Calculated properties

NaBC6H3F5 (P21, No. 4), mobile holes (h⁺) / HSE06 + SOC / Seebeck coefficient at 300 K (doping 1e+18 per cm³): 723 μV/K / Seebeck coefficient at 300 K (doping 1e+19 per cm³): 525 μV/K / Seebeck coefficient at 300 K (doping 1e+20 per cm³): 329 μV/K / Seebeck coefficient at 300 K (doping 1e+21 per cm³): 147 μV/K
stannite Cu2HgGeS4 / r2SCAN / rms displacement at 298 K (S, c): 0.100 Å / rms displacement at 298 K (S, perpendicular to c): 0.099 Å